trigonal InBPAs (P3m1, No. 156)
functional: vdW-DF-C09
computed band gap: 0.00 eV

MnGe (P213), (001) surface, 9.4 Å film
functional: DFT-PBEsol
mean distance to the nearest neighbour: 2.414 Å
distance between the film's outermost nuclei: 7.967 Å
shortest distance between two atoms: 2.378 Å